Computed values

Compound	System	Theory	Remark	N 1s binding-energy shift relative to gas-phase HfCp(NMe2)3 (N bonded to 2 C and Hf), averaged over 3 atoms of this kind [eV]
silanol-terminated SiO2 (α-cristobalite, (101) face) with 4.9 single ≡Si–OH sites per nm²	N atom (in C8H12HfNO2; bonded to 2 C and Hf) of the adsorbed product of the step O-Hf(C5H5)(NMe2)2* + HCOOH → O-Hf(C5H5)(NMe2)(O2CH)* + HNMe2 (earlier: HfCp(NMe2)3 binds at O-H and loses NMe2 as HNMe2), coverage 0.61 per nm²	PBEsol ΔSCF on r²SCAN+rVV10 geometries	not checked against measurements; the product may have lower forms	0.27